Computed values

Cu in an interstitial position (Cu_i) in α-Al2O3 [R-3c] (charge +3, spin 1, about S6 symmetry, nucleus: Al with 6 O at 1.80 to 1.98 Å, 2.28 Å from the atom with the most spin, mean of 2 alike) was studied in HSE06 (remark: the isotropic part lacks core polarization), where its smallest-magnitude principal component of A(²⁷Al) equals -4.58 MHz, its ²⁷Al principal hyperfine constant A_ii (middle in magnitude) equals -6.46 MHz and its largest-magnitude principal component of A(²⁷Al) equals -6.46 MHz.

C on N's site next to a vacancy of N in wurtzite AlN [P63mc] (charge +3, spin 1/2, about Cs symmetry, nucleus: Al with 2 N at 1.80 Å and 1 C at 1.89 Å, 1.89 Å from the atom with the most spin) was studied in HSE06 (remark: the isotropic part lacks core polarization), where its smallest-magnitude principal component of A(²⁷Al) equals -40.1 MHz, its ²⁷Al principal hyperfine constant A_ii (middle in magnitude) equals -41.8 MHz and its largest-magnitude principal component of A(²⁷Al) equals -45.0 MHz.